Computed values

RuCu2 (P-3m1)
functional: r2SCAN
lowest optical phonon at the zone centre (negative if imaginary): 105.3 cm⁻¹
resistivity from phonons at 300 K (in the basal plane): 12.86 μΩ cm
resistivity from phonons at 300 K (along c): 16.69 μΩ cm
electron-phonon coupling constant λ: 0.544
electrons' mean free path at 300 K: 5.546 nm

Mg2ScTaO6 (R3)
functional: PBEsol
static permittivity: 19.0